Computed values

RPBE on r2SCAN geometries run on Ag (space group Fm-3m), Fe on Ag's site at the top of the slip by 1/6[11-2] on (111) (remark: not checked against measurements) finished: E_seg at the site nearest the fault plane, negative for binding = 0.019 eV, segregation energy at the lowest-energy site near the fault (negative = bound) = 0.001 eV
r2SCAN meta-GGA run on cubic indium monoarsenide (InAs) (space group F4̄3m, #216), Cd_In at the (111) CTB, rotational twin, charge state -1 (remark: not checked against measurements) finished: dopant segregation energy at the site closest to the fault plane, taken from the side of the polar fault with the lower dopant energy, negative values meaning segregation is favored = 0.001 eV, dopant segregation energy at the most favorable site near the fault, taken from the side of the polar fault with the lower dopant energy, negative values meaning segregation is favored = -0.001 eV
HSE06 on r2SCAN geometries (VASP) run on cubic aluminum monophosphide (AlP) (space group F4̄3m, #216), substitutional Ti on the Al site at the (111) intrinsic stacking fault, in the q = +1 charge state (remark: not checked against measurements; uncertain by about 0.005 eV from the potential step across the fault) finished: dopant segregation energy at the site closest to the fault plane, taken from the side of the polar fault with the lower dopant energy, negative values meaning segregation is favored = 0.003 eV, dopant segregation energy at the most favorable site near the fault, taken from the side of the polar fault with the lower dopant energy, negative values meaning segregation is favored = -0.007 eV
r2SCAN meta-GGA run on cubic carborundum (SiC) (space group F4̄3m, #216), Si-site V at the (111) ESF, in the q = +1 charge state (remark: not checked against measurements) finished: dopant segregation energy at the site closest to the fault plane, taken from the side of the polar fault with the lower dopant energy, negative values meaning segregation is favored = 0.178 eV, dopant segregation energy at the most favorable site near the fault, taken from the side of the polar fault with the lower dopant energy, negative values meaning segregation is favored = 0.052 eV
r2SCAN meta-GGA run on Ir (space group Fm-3m), Si on Ir's site at the coherent twin boundary on (111) (remark: not checked against measurements) finished: E_seg at the site nearest the fault plane, negative for binding = -0.093 eV, segregation energy at the lowest-energy site near the fault (negative = bound) = -0.118 eV
PBEsol on r2SCAN geometries run on GaN (space group P63mc), Zn on Ga's site at the I1 stacking fault on (0001), charge -1 (remark: not checked against measurements) finished: dopant segregation energy at the site closest to the fault plane, taken from the side of the polar fault with the lower dopant energy, negative values meaning segregation is favored = 0.073 eV, dopant segregation energy at the most favorable site near the fault, taken from the side of the polar fault with the lower dopant energy, negative values meaning segregation is favored = 0.002 eV
r2SCAN meta-GGA run on hexagonal aluminium nitride (AlN) (space group P6₃mc, #186), Sn_N at the (0001) I1 stacking fault, in the q = -1 charge state (remark: not checked against measurements) finished: dopant segregation energy at the site closest to the fault plane, taken from the side of the polar fault with the lower dopant energy, negative values meaning segregation is favored = -0.282 eV
RPBE on r2SCAN geometries run on cubic copper (Cu) (space group Fm3̄m, #225), Ru substituting for Cu at the unstable stacking fault for 1/2[11̄0] slip on (110) (remark: not checked against measurements) finished: E_seg at the site nearest the fault plane, negative for binding = 0.232 eV, segregation energy at the lowest-energy site near the fault (negative = bound) = 0.015 eV
HSE06 on r2SCAN geometries (VASP) run on cubic elemental silicon (Si) (space group Fd3̄m, #227), substitutional As on the Si site at the (111) intrinsic stacking fault, q = 0, including its carrier, as in heavily doped material (remark: not checked against measurements; the cell has little or no gap; may be wrong, to judge by measurements) finished: E_seg at the site nearest the fault plane, negative for binding = -0.044 eV
RPBE on r2SCAN geometries run on cubic columbium (Nb) (space group Im3̄m, #229), Ge_Nb at the (112) CTB, after shear displacement parallel to the boundary plane, starting from the ideal structure (remark: not checked against measurements; the reference site may not be converged) finished: E_seg at the site nearest the fault plane, negative for binding = -0.119 eV
PBEsol on r2SCAN geometries run on RuAl (space group Pm-3m), Nb on Ru's site at the antiphase boundary on (110), with a shift of 1/2[1-11], after sliding sideways from the ideal structure (remark: not checked against measurements; the reference site may not be converged) finished: E_seg at the site nearest the fault plane, negative for binding = -0.188 eV
RPBE on rescaled r2SCAN geometries (VASP) run on cubic aluminium (Al) (space group Fm3̄m, #225), Ni_Al at the (111) CTB (remark: not checked against measurements) finished: E_seg at the site nearest the fault plane, negative for binding = 0.033 eV, segregation energy at the lowest-energy site near the fault (negative = bound) = -0.020 eV
HSE06 on r2SCAN geometries run on AlAs (space group F-43m), Mn on Al's site at the intrinsic stacking fault on (111), charge -1 (remark: not checked against measurements) finished: dopant segregation energy at the site closest to the fault plane, taken from the side of the polar fault with the lower dopant energy, negative values meaning segregation is favored = 0.002 eV, dopant segregation energy at the most favorable site near the fault, taken from the side of the polar fault with the lower dopant energy, negative values meaning segregation is favored = -0.017 eV
PBEsol on r2SCAN geometries run on hexagonal zinc monoxide (ZnO) (space group P6₃mc, #186), Ga_Zn at the (101̄0) IDB* inversion domain boundary, in the q = +1 charge state (remark: not checked against measurements) finished: E_seg at the site nearest the fault plane, negative for binding = 0.044 eV, segregation energy at the lowest-energy site near the fault (negative = bound) = -0.083 eV
HSE06 on r2SCAN geometries (VASP) run on GaP (space group F-43m), Sb on Ga's site at the antiphase boundary on (110), after sliding sideways from the ideal structure, charge 0 (remark: not checked against measurements; the reference site may not be converged) finished: E_seg at the site nearest the fault plane, negative for binding = -0.831 eV
PBEsol on r2SCAN geometries run on WSi2 (space group I4/mmm), Al on Si's site at the stacking fault on (110), with a shift of 1/4[1-11] (remark: not checked against measurements) finished: E_seg at the site nearest the fault plane, negative for binding = -0.171 eV
HSE06 on r2SCAN geometries run on cubic gallium(III) antimonide (GaSb) (space group F4̄3m, #216), Ca_Ga at the (111) CTB, rotational twin, charge state -1 (remark: not checked against measurements) finished: dopant segregation energy at the site closest to the fault plane, taken from the side of the polar fault with the lower dopant energy, negative values meaning segregation is favored = -0.057 eV, dopant segregation energy at the most favorable site near the fault, taken from the side of the polar fault with the lower dopant energy, negative values meaning segregation is favored = -0.075 eV
r2SCAN meta-GGA run on C (space group Fd-3m), N on C's site at the coherent twin boundary on (111), charge 0, with its carrier, as in a heavily doped crystal (remark: not checked against measurements) finished: E_seg at the site nearest the fault plane, negative for binding = -0.051 eV, segregation energy at the lowest-energy site near the fault (negative = bound) = -0.116 eV
r2SCAN meta-GGA run on hexagonal elemental ruthenium (Ru) (space group P6₃/mmc, #194), interstitial nitrogen at a coherent (101̄2) twin boundary (remark: not checked against measurements) finished: segregation energy at the lowest-energy site in the fault (negative = bound) = -1.095 eV
RPBE on r2SCAN geometries run on tetragonal moly disilicide (MoSi₂) (space group I4/mmm, #139), ruthenium on the molybdenum sublattice at the (110) stacking fault, 1/4[11̄1] translation across the fault plane (remark: not checked against measurements) finished: E_seg at the site nearest the fault plane, negative for binding = -0.088 eV
r2SCAN (VASP) run on cubic aluminium antimonide (AlSb) (space group F4̄3m, #216), substitutional P on the Sb site at the (111) intrinsic stacking fault, in the q = 0 charge state (remark: not checked against measurements) finished: E_seg at the site nearest the fault plane, negative for binding = 0.026 eV, segregation energy at the lowest-energy site near the fault (negative = bound) = 0.008 eV
PBEsol on r2SCAN geometries run on W (space group Im-3m), Ga on W's site at the top of the slip by 1/2[1-11] on (110) (remark: not checked against measurements) finished: E_seg at the site nearest the fault plane, negative for binding = -0.749 eV
r2SCAN meta-GGA run on ZnTe (space group F-43m), Cu on Zn's site at the coherent twin boundary on (111), a rotation twin, charge -1 (remark: not checked against measurements) finished: dopant segregation energy at the site closest to the fault plane, taken from the side of the polar fault with the lower dopant energy, negative values meaning segregation is favored = 0.019 eV, dopant segregation energy at the most favorable site near the fault, taken from the side of the polar fault with the lower dopant energy, negative values meaning segregation is favored = 0.009 eV
PBEsol on r2SCAN geometries run on RhAl (space group Pm-3m), Si on Al's site at the antiphase boundary on (110), with a shift of 1/2[1-11], after sliding sideways from the ideal structure (remark: not checked against measurements) finished: E_seg at the site nearest the fault plane, negative for binding = -0.653 eV
HSE06 on r2SCAN geometries run on InN (space group P63mc), B on In's site at the I2 stacking fault on (0001), charge 0 (remark: not checked against measurements; a lower structure may be missing) finished: E_seg at the site nearest the fault plane, negative for binding = 0.134 eV, segregation energy at the lowest-energy site near the fault (negative = bound) = -0.007 eV
r2SCAN+rVV10 on rescaled rev-vdW-DF2 geometries run on δ-Ni₂Si(100) slab in which one Si atom 0.6 Å below the Ni-terminated surface is replaced by Hf, indices refer to a cell with b < a < c (remark: the same calculation in rev-vdW-DF2 missed its lab check on pure metals; reference state: metastable, as a structure with a displaced host atom lies lower) finished: seg. energy (ref. like site at depth 3.5 Å, negative favors this site) = -0.03 eV
RPBE on rescaled rev-vdW-DF2 geometries run on Br in place of one Si atom in the top plane of the Si-terminated IrSi(011) surface, axes b < a < c, Br relaxes off the site (remark: the same calculation in rev-vdW-DF2 missed its lab check on pure metals; reference state: a whole plane shifted sideways, so it may depend on the slab's size) finished: seg. energy (ref. like site at depth 4.5 Å, negative favors this site) = -3.09 eV
HSE06 on r2SCAN geometries run on cubic zinc monoselenide (ZnSe) (space group F4̄3m, #216), substitutional Cd on the Zn site at the (111) intrinsic stacking fault, in the q = 0 charge state (remark: not checked against measurements) finished: E_seg at the site nearest the fault plane, negative for binding = -0.017 eV
RPBE on r2SCAN geometries run on Al3Sc (space group Pm-3m), Cr on Sc's site at the superlattice intrinsic stacking fault on (111), with a shift of 1/3[-1-12] (remark: not checked against measurements; the reference site may not be converged) finished: E_seg at the site nearest the fault plane, negative for binding = -0.155 eV
PBEsol on r2SCAN geometries run on hexagonal zirconium (Zr) (space group P6₃/mmc, #194), S solute atom at an Zr lattice site near the I2 SF on (0001) (remark: not checked against measurements; the reference site may not be converged; a lower structure may be missing; may be too low, as whole planes slid) finished: E_seg at the site nearest the fault plane, negative for binding = -0.221 eV, segregation energy at the lowest-energy site near the fault (negative = bound) = -0.370 eV
rev-vdW-DF2 run on substitutional Ni at the Si site 2.1 Å below the Sc-terminated ScSi(010) surface, axes c < a < b (remark: this method missed its lab check on pure metals; reference state: run without spin, though it may be magnetic) finished: seg. energy (ref. like site at depth 5.4 Å, negative favors this site) = -0.24 eV
HSE06 on r2SCAN geometries (VASP) run on GaAs (space group F-43m), B on Ga's site at the antiphase boundary on (110), after sliding sideways from the ideal structure, charge 0 (remark: not checked against measurements; the reference site may not be converged) finished: E_seg at the site nearest the fault plane, negative for binding = -0.250 eV